First-principles data

With HSE06-D3(BJ)//r2SCAN+rVV10, we obtain for the etch step (*N)2(*NH)SnF + HCl(g) → (*N)2SnClF···*NH2 (HCl adding across the Sn-N back bond (to *NH); Sn in place of the reacting Si atom) on β-Si3N4(0001) surface with 6.0 NH2 groups and 6.0 NH groups per nm² (1.50 nm² cell) (remark: not checked against measurements) an E_rxn (product minus isolated reactants) of -1.29 eV.
With r2SCAN ΔSCF on r2SCAN+rVV10 geometries, we obtain for a surface O atom (bonded to H and Hf, and to Hf of the adsorbate; accepting an H bond from O; 1.7 Å below the adsorbate-free surface's top heavy atom) beside the adsorbed product of the step O-Hf(C5H5)(NMe2)2* + H2O → O-Hf(C5H5)(NMe2)(OH)* + HNMe2 (earlier: HfCp(NMe2)3 binds at O-H and loses NMe2 as HNMe2) on OH-terminated amorphous HfO2 (6.7 OH nm⁻²) (coverage 0.84 per nm²) (remark: its lab check passed, but had no case like this; one small patch, and a learned potential made the glass; the product may have lower forms) an O 1s binding energy (referenced to the vacuum level of the adsorbate-free surface, calibrated to one measured line) of 535.83 eV, a ΔBE(O 1s) vs. the substrate peak of 1.49 eV, an O 1s initial-state shift vs. the substrate line of 0.62 eV and a final-state (screening) contribution to the O 1s binding energy shift from the substrate line of 0.87 eV.
Calculations on the reaction Ir(cod)(Cp)* → Ir(cyclo[CCHCHCHCH])(cod)* + H* on Ir(211) precovered with 7.7 NH per nm² (1.82 nm² cell, cod: 1,5-cyclooctadiene) with optB88-vdW//rev-vdW-DF2 (remark: the same calculation in rev-vdW-DF2 missed its lab check on clean surfaces' barriers; an adsorbate's ring lies on the surface, and has nearly left its metal) yield an energy barrier for the surface reaction from the adsorbed initial state of 0.75 eV.
With harmonic transition-state theory on optB88-vdW//rev-vdW-DF2, we obtain for the reaction Ru(EtCp)(dmpd)* → Ru(cyclo[C(CH2CH3)CCHCHCH])(dmpd)* + H* on Ru(10-15) precovered with 1.2 dmpd per nm² (1.69 nm² cell, dmpd: 2,4-dimethylpentadienyl) (remark: the same calculation in rev-vdW-DF2 missed its lab check on clean surfaces' barriers; may be too fast, as any rise to the separated fragments isn't counted) a log10(kf/s⁻¹) at 200 °C of 10.8, a log10(kf/s⁻¹) at 300 °C of 11.1, a log10(kf/s⁻¹) at 400 °C of 11.4 and a log10(reaction probability per collision from the gas) at 300 °C, site blocking by the layer ignored of 0.0.